{"formula": "Si DB with three O nearest neighbours near the Si(001)/SiO2 interface (model #4)", "case": "3.3 Å into the amorphous SiO2 from interface 1, total charge 0, reaction: Si• + HF → Si-F + H", "xc": "HSE06 hybrid DFT", "remark": "one path at one site in one model; the released atom ends up bonded, not free; not checked against measurements", "ETS relative to neutral DB + HF(g) [eV]": 0.78}